B2GP-PLYP-D3(BJ)//ωB97X-D3(BJ) run on gaseous CoI3, name: cobalt triiodide (remark: not checked against measurements; not a one-electron transition, so may not be a spectrum's first strong band; probably a little low, as the bonds to iodine come out too short) finished: EA_v = 3.78 eV, anion vertical electron detachment energy (VEDE) = 4.26 eV
r2SCAN run on diamond-cubic germanium (Fd-3m, no. 227), Ag_Ge, overall spin moment 1 μB when the defect charge is 0, 2 μB when it is -1 (remark: the spin is unsure; depends on the cell's size; this method missed its lab check) finished: acceptor ionization energy (0/-) = 0.18 eV, transition level ε(0/-) measured down from the CBM = 0.26 eV; vs experiment: Ge (Fd-3m): defect level above the valence band = 0.13 eV (for Ag, acceptor, first level), defect level below the conduction band = 0.29 eV (for Ag, acceptor)
ωB97X-D3(BJ) run on gas-phase oxidative addition Ru(C2H5)Cp(CO) + SiH2Cl2 → Ru(SiH2Cl)(C2H5)CpCl(CO) finished: Hirshfeld atomic charge on ruthenium in reactant 1 = 0.29 e, Si–Cl bond length (reacting bond, second reactant) = 2.04 Å, Si–Cl Mayer bond order in the second reactant (reacting bond) = 1.18, Hirshfeld charge on Si in the second reactant = 0.35 e
r2SCAN-D4//PBE0-D3(BJ) run on gas-phase reaction Te(NMe2)2 + NH3 → Te(NH2)(NMe2) + HNMe2 (remark: not checked against measurements) finished: ΔH(298 K) of reaction = 10.3 kJ mol⁻¹
HSE06 on r2SCAN+rVV10 geometries run on GaN in the flat-layer P6_3/mmc-type hexagonal structure (planarity imposed), 8.33% of cation sites occupied by Sc, in-plane lattice fixed to that of wurtzite (0001) at -1% biaxial strain, one Ga44Sc4N48 special quasirandom structure (remark: not checked against measurements) finished: energy difference from the wurtzite film, E − E_film(wurtzite) = 565.8 meV per formula unit
r2SCAN run on layered hexagonal (held flat) AlN with B on 4.17% of the cation sites, stress-free, one quasi-random Al46B2N48 cell (remark: not checked against measurements) finished: unit-cell parameter a = 3.250 Å, c-axis lattice constant = 4.207 Å
PBE0-D3(BJ)//ωB97X-D3(BJ) run on the gas-phase dissociative ionization e⁻ + ZnH(OMe) → ZnH + OCH3⁺ (rearranged) + 2 e⁻ (remark: not checked against measurements) finished: thermodynamic threshold energy at 0 K = 10.83 eV
LDA run on α-In2Se3 bilayer whose upper layer (4-fold side up) shifts laterally from BaCcB to CbAaC over an AbBcA lower layer (4-fold side down), P = 4 GPa along the layer normal, ABC notation starting at the bottom, uppercase for anion sites (remark: not checked against measurements; a layer's own planes slip at some shifts, so it may keep its form only by symmetry) finished: cell parameter a (kept at the isolated-layer value) = 3.982 Å, change in the vacuum-to-vacuum electric potential difference, top minus bottom = -145.8 mV, magnitude of ΔP_2D/2 on switching (out-of-plane dipole per unit area) = 0.645 pC/m